* FeMnNbSn [No. 216]: r²SCAN bulk modulus B 135 GPa
* AuMgRh [No. 8]: r²SCAN ε_2 at 3 eV excluding the intraband (Drude) term 12, ε_2 at 5 eV excluding the intraband (Drude) term 5.4
* Al3Y2Zn [No. 194]: r²SCAN avg. Bader charge (Y) 1.38 e, avg. Bader charge (Zn) -1.05 e, avg. Bader charge (Al) -0.57 e
* Sc4Bi3 [I-43d]: r2SCAN+rVV10 principal EFG component V_zz at the Sc site 0.80 ×10²¹ V/m², asymmetry parameter of the electric field gradient at Sc 0.00, magnitude of the Sc quadrupole coupling constant 4.24 MHz, highest nuclear quadrupole resonance frequency of scandium 0.909 MHz, principal EFG component V_zz at the Bi site 7.14 ×10²¹ V/m², asymmetry parameter of the electric field gradient at Bi 0.00
* CoMgRuTa [No. 216]: r²SCAN B/G 1.74, compressional wave velocity 5.45 km/s, transverse sound velocity 3.11 km/s, mean acoustic wave velocity 3.45 km/s, Debye temperature 423 K, minimum lattice contribution to the thermal conductivity 1.1 W/(m K)
* Cr4CuO12 [No. 5]: r2SCAN+U d(log moment)/d(log volume) -0.48, bulk modulus −V(∂P/∂V) 33.2 GPa
* Cs2MgS4Zn2 [No. 12]: r2SCAN+rVV10 average volume per atom 24.6 Å3/atom
* AlSc3Se6 [No. 36]: r²SCAN avg. Bader charge (Sc) 1.81 e, avg. Bader charge (Al) 2.23 e, avg. Bader charge (Se) -1.27 e